Calculated properties

With BLYP, we obtain for monoclinic GaNa3O8P2 in C2/m, #12 a calculated bandgap energy of 4.3 eV.
With GGA-PBEsol, we obtain for monoclinic CoIr2V3 in C2/m, #12 a calculated bandgap energy of 0.0 eV.
Calculations on wurtzite BeSe with DD-r2SCANH yield a calculated bandgap energy of 4.6 eV. In the lab, BeSe (adamantine, F-43m) shows a band gap of 4.3 eV (300 K).
With r2SCANh, we obtain for monoclinic AlInK2O4 in P2/m, #10 a calculated bandgap energy of 4.3 eV.
Calculations on MgPt2Ni in Cmmm (+6.75% shear strain between [010] and [100]) with r2SCAN meta-GGA yield a calculated bandgap energy of 0.0 eV.
Calculations on BaZnO2 in Cmcm with r2SCANh yield a calculated bandgap energy of 3.7 eV.
Calculations on hexagonal InIr5 in P-62m, #189 (on the lattice of Pt5In) with revTPSS yield a calculated bandgap energy of 0.0 eV.
Calculations on tetragonal Ga5InP6 in P-4m2, #115 with HSEsol yield a calculated bandgap energy of 2.1 eV.